[r²SCAN] amorphous 1:1:2 indium-gallium-zinc oxide, Zn atom (bonded to 4 O; 3.07 Å from the defect) at interstitial H (charge +1; as a hydroxyl; nearest metals Zn at 2.4 Å, Zn at 2.6 Å, Zn at 2.8 Å, Ga at 2.9 Å and In at 3.0 Å) (remark: such values missed their lab check; a learned potential made the glass; includes a lasting rearrangement of the glass): QCC C_Q for Zn-67 = 19.7 MHz, ηQ = 0.82
[HSE06 on r2SCAN geometries] amorphous oxide of Ga and Zn in the atomic ratio 1:5, Zn atom (bonded to 4 O; 3.91 Å from the defect) at an O vacancy holding two H (charge +2; as one H on metal and a hydroxyl; the missing O was bonded to 4 Zn; nearest metals Zn at 1.9 Å, Zn at 1.9 Å, Zn at 2.3 Å, Zn at 2.9 Å and Zn at 3.1 Å) (remark: such values missed their lab check; a learned potential made the glass): QCC C_Q for Zn-67 = -29.1 MHz
[r2SCAN with semicore states] amorphous In-Zn oxide (In:Zn = 1:3), Zn atom (bonded to 4 O at 1.95 to 2.02 Å), defect-free, quenched sample 6 (remark: such values missed their lab check; a learned potential made the glass): QCC C_Q for Zn-67 = 15.2 MHz
[r²SCAN] amorphous oxide of In and Zn in the atomic ratio 2:1, Zn atom (bonded to 4 O; 3.38 Å from the defect) at interstitial H (charge -1; as a hydroxyl; nearest metals In at 2.2 Å, In at 2.5 Å, Zn at 2.5 Å, In at 2.9 Å and Zn at 3.2 Å) (remark: such values missed their lab check; a learned potential made the glass; it may ionize in a larger cell; metals trap two of the electrons, and in HSE06 such forms are almost never as stable as charge +1): QCC C_Q for Zn-67 = 21.4 MHz, ηQ = 0.61
[HSE06 on r2SCAN geometries] amorphous oxide of Ga and Zn in the atomic ratio 1:2, Zn atom (bonded to 4 O; to 3 O without the defect; 3.81 Å from the defect) at an O vacancy holding one H (charge +1; as H on metal; the missing O was bonded to 1 Ga and 3 Zn; nearest metals Ga at 1.9 Å, Zn at 2.0 Å, Zn at 2.5 Å, Zn at 2.6 Å and Zn at 3.5 Å) (remark: such values missed their lab check; a learned potential made the glass): QCC C_Q for Zn-67 = -20.9 MHz
[LAK on r2SCAN geometries] amorphous In-Ga-Zn oxide (In:Ga:Zn = 2:1:1), Zn atom (neighbours O at 1.98, 2.02, 2.06 and 2.19 Å; H at 1.85 Å; nearest metal Ga at 2.87 Å; 1.75 Å from the defect) at an O vacancy holding two H (charge 0; as two H on metals; the missing O was bonded to 1 In, 2 Ga and 1 Zn; nearest metals Ga at 1.7 Å, Zn at 1.8 Å, In at 2.2 Å, Ga at 3.1 Å and In at 3.7 Å) (remark: such values missed their lab check; a learned potential made the glass): QCC C_Q for Zn-67 = 20.5 MHz, ηQ = 0.66
[HSE06 on r2SCAN geometries] amorphous In-Ga-Zn oxide (In:Ga:Zn = 5:1:3), Zn atom (bonded to 5 O; 3.33 Å from the defect) at an O vacancy holding one H (charge +1; as H on metal; the missing O was bonded to 2 In and 2 Zn; nearest metals Zn at 1.8 Å, In at 2.2 Å, In at 2.2 Å, Zn at 2.9 Å and Zn at 3.5 Å) (remark: such values missed their lab check; a learned potential made the glass; the sign means little, as η is near 1): QCC C_Q for Zn-67 = 10.7 MHz
[LAK on r2SCAN geometries] amorphous oxide of In and Zn in the atomic ratio 5:1, Zn atom (bonded to 5 O; 3.21 Å from the defect) at an O vacancy holding two H (charge 0; as two H on metals; the missing O was bonded to 2 In and 1 Zn; nearest metals Zn at 1.9 Å, In at 2.2 Å, In at 2.4 Å, Zn at 3.2 Å and In at 3.4 Å) (remark: such values missed their lab check; a learned potential made the glass; the structure isn't a minimum in HSE06): QCC C_Q for Zn-67 = -11.5 MHz
[LAK on r2SCAN geometries] amorphous oxide of In and Zn in the atomic ratio 1:2, Zn atom (neighbours O at 1.93, 1.94 and 1.95 Å; H at 1.65 Å; nearest metal In at 2.91 Å; 1.65 Å from the defect) at an O vacancy holding two H (charge +2; as one H on metal and a hydroxyl; the missing O was bonded to 2 In and 1 Zn; nearest metals Zn at 1.9 Å, In at 2.0 Å, In at 2.0 Å, In at 3.2 Å and Zn at 3.9 Å) (remark: such values missed their lab check; a learned potential made the glass): QCC C_Q for Zn-67 = 10.3 MHz, ηQ = 0.48
[r²SCAN] amorphous In-Zn oxide (In:Zn = 1:1), Zn atom (bonded to 4 O; to 5 O without the defect; 2.58 Å from the defect) at an O vacancy holding two H (charge +2; as one H on metal and a hydroxyl; the missing O was bonded to 2 In and 2 Zn; nearest metals Zn at 1.9 Å, In at 2.1 Å, Zn at 2.6 Å, In at 3.0 Å and In at 3.6 Å) (remark: such values missed their lab check; a learned potential made the glass): QCC C_Q for Zn-67 = 18.5 MHz, ηQ = 0.67
[LAK on r2SCAN geometries] amorphous In-Ga-Zn oxide (In:Ga:Zn = 3:1:1), Zn atom (bonded to 4 O; 2.42 Å from the defect) at an O vacancy with one H 2.7 Å away (charge -1; as H on metal; the missing O was bonded to 4 In; the metals nearest to the vacant site are In at 1.9 Å, In at 2.3 Å, In at 2.6 Å, In at 2.7 Å and In at 2.8 Å) (remark: such values missed their lab check; a learned potential made the glass; it may ionize in a larger cell; metals trap two of the electrons, and in HSE06 such forms are almost never as stable as charge +1): QCC C_Q for Zn-67 = -17.8 MHz
[r²SCAN] amorphous 1:2:1 indium-gallium-zinc oxide, Zn atom (bonded to 4 O; 3.43 Å from the defect) at interstitial H (charge +1; as a hydroxyl; nearest metals Zn at 2.3 Å, In at 2.4 Å, Ga at 2.6 Å, In at 2.6 Å and Ga at 2.8 Å) (remark: such values missed their lab check; a learned potential made the glass): QCC C_Q for Zn-67 = 24.1 MHz, ηQ = 0.62
[LAK on r2SCAN geometries] amorphous 1:4:1 indium-gallium-zinc oxide, Zn atom (bonded to 4 O; to 5 O without the defect; 2.21 Å from the defect) at an O vacancy holding one H (charge +1; as H on metal; the missing O was bonded to 1 In, 1 Ga and 1 Zn; nearest metals Ga at 1.9 Å, In at 2.2 Å, Zn at 2.2 Å, Ga at 3.4 Å and Ga at 3.6 Å) (remark: such values missed their lab check; a learned potential made the glass): QCC C_Q for Zn-67 = -9.9 MHz
[r²SCAN] amorphous 3:2:1 indium-gallium-zinc oxide, Zn atom (bonded to 4 O; 3.29 Å from the defect) at an O vacancy holding one H (charge +1; as H on metal; the missing O was bonded to 1 In, 2 Ga and 1 Zn; nearest metals Ga at 1.8 Å, In at 2.0 Å, Ga at 2.6 Å, Zn at 3.1 Å and Ga at 3.2 Å) (remark: such values missed their lab check; a learned potential made the glass): QCC C_Q for Zn-67 = 26.5 MHz, ηQ = 0.51
[HSE06 on r2SCAN geometries] amorphous 2:1:3 indium-gallium-zinc oxide, Zn atom (bonded to 4 O; 3.48 Å from the defect) at an O vacancy holding one H (charge +1; as H on metal; the missing O was bonded to 1 In, 1 Ga and 2 Zn; nearest metals Zn at 1.8 Å, Zn at 1.9 Å, In at 2.2 Å, Ga at 2.3 Å and Zn at 3.4 Å) (remark: such values missed their lab check; a learned potential made the glass): QCC C_Q for Zn-67 = 16.8 MHz
[LAK on r2SCAN geometries] amorphous In-Ga-Zn oxide (In:Ga:Zn = 1:1:4), Zn atom (bonded to 4 O; 3.84 Å from the defect) at an O vacancy (charge 0; the missing O was bonded to 1 In, 1 Ga and 2 Zn; nearest metals Ga at 1.6 Å, Zn at 1.7 Å, In at 2.1 Å, Zn at 2.6 Å and Ga at 3.3 Å) (remark: such values missed their lab check; a learned potential made the glass): QCC C_Q for Zn-67 = -25.7 MHz
[HSE06 on r2SCAN geometries] amorphous 2:3:1 indium-gallium-zinc oxide, Zn atom (bonded to 4 O; 2.68 Å from the defect) at interstitial H (charge -1; as H on metal; nearest metals In at 1.7 Å, Zn at 2.7 Å, Zn at 2.9 Å, Ga at 3.3 Å and Ga at 3.8 Å) (remark: such values missed their lab check; a learned potential made the glass; usually not the lowest form at this charge; includes a lasting rearrangement of the glass): QCC C_Q for Zn-67 = -17.4 MHz
[LAK on r2SCAN geometries] amorphous 5:1:6 indium-gallium-zinc oxide, Zn atom (bonded to 4 O at 1.94 to 2.02 Å), no defects, quench #5 (remark: such values missed their lab check; a learned potential made the glass): QCC C_Q for Zn-67 = 22.9 MHz
[LAK on r2SCAN geometries] amorphous 1:3:6 indium-gallium-zinc oxide, Zn atom (bonded to 4 O; 3.54 Å from the defect) at an O vacancy (charge +2; the missing O was bonded to 1 In and 3 Zn; nearest metals Zn at 2.2 Å, Zn at 2.2 Å, Zn at 2.3 Å, In at 2.4 Å and Zn at 3.0 Å) (remark: such values missed their lab check; a learned potential made the glass; includes a lasting rearrangement of the glass): QCC C_Q for Zn-67 = 13.7 MHz
[LAK on r2SCAN geometries] amorphous oxide of Ga and Zn in the atomic ratio 5:1, Zn atom (bonded to 4 O; 3.58 Å from the defect) at an O vacancy holding one H (charge -1; as H on metal; the missing O was bonded to 3 Ga; nearest metals Ga at 1.6 Å, Ga at 1.7 Å, Ga at 2.2 Å, Ga at 3.2 Å and Ga at 3.3 Å) (remark: such values missed their lab check; a learned potential made the glass; metals trap two of the electrons): QCC C_Q for Zn-67 = -26.2 MHz
[HSE06 on r2SCAN geometries] amorphous oxide of Ga and Zn in the atomic ratio 1:1, Zn atom (bonded to 4 O; 3.24 Å from the defect) at interstitial H (charge -1; as a hydroxyl; nearest metals Zn at 2.2 Å, Zn at 2.5 Å, Ga at 2.7 Å, Ga at 2.8 Å and Ga at 3.0 Å) (remark: such values missed their lab check; a learned potential made the glass; metals trap two of the electrons): QCC C_Q for Zn-67 = 22.3 MHz
[r²SCAN] amorphous InGaZnO4 of low density (5.24 g/cm³), Zn atom (bonded to 4 O; 3.28 Å from the defect) at interstitial H (charge +1; as a hydroxyl; nearest metals Ga at 2.4 Å, Ga at 2.6 Å, In at 2.8 Å, In at 3.1 Å and Zn at 3.3 Å) (remark: such values missed their lab check; a learned potential made the glass; includes a lasting rearrangement of the glass; the sign means little, as η is near 1): QCC C_Q for Zn-67 = -36.3 MHz, ηQ = 0.98
[r²SCAN] amorphous oxide of Ga and Zn in the atomic ratio 2:1, Zn atom (bonded to 3 O; to 4 O without the defect; 3.68 Å from the defect) at interstitial H (charge -1; as a hydroxyl; nearest metals Ga at 2.5 Å, Zn at 2.5 Å, Zn at 2.5 Å, Ga at 3.0 Å and Ga at 3.0 Å) (remark: such values missed their lab check; a learned potential made the glass; metals trap two of the electrons; includes a lasting rearrangement of the glass): QCC C_Q for Zn-67 = 51.2 MHz, ηQ = 0.66
[r²SCAN] amorphous oxide of In and Zn in the atomic ratio 1:5, Zn atom (bonded to 6 O; to 5 O without the defect; 2.76 Å from the defect) at interstitial H (charge -1; as a hydroxyl; nearest metals Zn at 2.4 Å, Zn at 2.5 Å, Zn at 2.7 Å, Zn at 2.8 Å and Zn at 2.8 Å) (remark: such values missed their lab check; a learned potential made the glass; it may ionize in a larger cell; metals trap two of the electrons, and in HSE06 such forms are almost never as stable as charge +1): QCC C_Q for Zn-67 = -6.8 MHz, ηQ = 0.53